Simulation summary

Crystal  Symmetry  Case  Functional  Result
orthorhombic MnAl6  -  -  PBEsol  DOS within ~0.4 eV of EF 0.338 states/eV per atom
ordered In0.5Al0.5O  R3m  4.5 GPa  PBE  volume per atom 11.7 A^3/atom